Calculated properties

* Cd₃Zn₂Te₅ [I4̄m2]: DFT-PBEsol V/N 31.6 Å^3/atom